Formula  Space group  Case  Functional  Remark  Result
Mg2MnGaN4  Pmn2_1  -  PBEsol+DMFT  -  long-time d-shell moment in the paramagnet (maximum over sites) 1.903 μB; instantaneous d-shell moment (maximum over sites) 2.407 μB
HfCoAl2  P4/mmm  neutral interstitial boron atom, 32-atom cell  PBEsol+DMFT  -  long-time d-shell moment in the paramagnet (maximum over sites) 0.291 μB; instantaneous d-shell moment (maximum over sites) 1.344 μB
TaMnIr2  P4/mmm  Pb substituting for Ta, 1 in 8  PBEsol+DMFT  -  long-time d-shell moment in the paramagnet (maximum over sites) 2.469 μB; instantaneous d-shell moment (maximum over sites) 2.942 μB
SrNi2In2  C2/m  (110) facet, 11.4 Å film  PBEsol+DMFT  -  long-time d-shell moment in the paramagnet (maximum over sites) 0.098 μB; instantaneous d-shell moment (maximum over sites) 0.958 μB; effective mass enhancement 1.289
orthorhombic LuFeO3  Pnma  -  PBEsol+DMFT  -  long-time d-shell moment in the paramagnet (maximum over sites) 4.657 μB; instantaneous d-shell moment (maximum over sites) 4.688 μB
RuCo4Si5  Cmmm  -  PBEsol+DMFT  -  long-time d-shell moment in the paramagnet (maximum over sites) 0.257 μB; instantaneous d-shell moment (maximum over sites) 1.382 μB; effective mass enhancement 1.448
bilayer manganite Sr2LaMn2O7  -  neutral oxygen vacancy defect (site 1 of 3), 48-atom cell  PBEsol+DMFT  -  long-time d-shell moment in the paramagnet (maximum over sites) 3.907 μB; instantaneous d-shell moment (maximum over sites) 4.021 μB
A15 trimolybdenum silicide  -  lithium atom occupying a silicon lattice site, 1 in 8  PBEsol+DMFT  -  long-time d-shell moment in the paramagnet (maximum over sites) 0.000 μB; instantaneous d-shell moment (maximum over sites) 1.746 μB
stannite-type copper zinc germanium sulfide  -  nickel atom occupying a copper lattice site, 1 in 10  PBEsol+DMFT  -  long-time d-shell moment in the paramagnet (maximum over sites) 0.898 μB; instantaneous d-shell moment (maximum over sites) 1.044 μB
α-manganese dioxide  -  -  PBEsol+DMFT  not the ground state  long-time d-shell moment in the paramagnet (maximum over sites) 2.910 μB; instantaneous d-shell moment (maximum over sites) 3.115 μB
LaNiCuSi2  P4/nmm  -  PBEsol+DMFT  -  long-time d-shell moment in the paramagnet (maximum over sites) 0.049 μB; instantaneous d-shell moment (maximum over sites) 0.992 μB; effective mass enhancement 1.062
zinc-blende GaN  F-43m  Cr substituting for Ga, 12.5% Cr  PBEsol+DMFT  -  long-time d-shell moment in the paramagnet (maximum over sites) 2.844 μB; instantaneous d-shell moment (maximum over sites) 3.053 μB
CaCo4In6  I-42m  -  PBEsol+DMFT  -  long-time d-shell moment in the paramagnet (maximum over sites) 0.612 μB; instantaneous d-shell moment (maximum over sites) 1.506 μB; effective mass enhancement 1.869
CrAl12  Im-3  (001) facet, 3.7 Å film  PBEsol+DMFT  -  long-time d-shell moment in the paramagnet (maximum over sites) 3.480 μB; instantaneous d-shell moment (maximum over sites) 3.701 μB
CoI3  C2/m  neutral interstitial hydrogen atom, 32-atom cell  PBEsol+DMFT  -  long-time d-shell moment in the paramagnet (maximum over sites) 0.977 μB; instantaneous d-shell moment (maximum over sites) 1.488 μB
V3Mn2Fe  P4/mmm  (110) surface, 8.0 Å film  PBEsol+DMFT  -  long-time d-shell moment in the paramagnet (maximum over sites) 1.926 μB; instantaneous d-shell moment (maximum over sites) 2.778 μB; effective mass enhancement 2.365